Simulation summary

r2SCAN+rVV10 predicts that a surface Mg atom (bonded to 5 O, and to N of the adsorbate; 0.2 Å above the adsorbate-free surface's top heavy atom; one of 3 alike) beside intact adsorbed Zr(NMe2)4 on clean MgO(100) (0.71 nm⁻² coverage) has a shortest Mg–O bond length of 2.07 angstrom, a d_max(Mg–O) of 2.24 angstrom and a distance from surface Mg to the bonded N atom of the adsorbate of 2.34 angstrom.